Computed values

rock salt Zn0.67Mg0.33O with Na on 8.33% of the cation sites and compensating vacancies on 4.17% of the O sites, stress-free, one quasi-random Zn28Mg16Na4O46 cell by r2SCAN+rVV10 => effective coordination of O atoms 5.7, average bond length of O 2.109 Å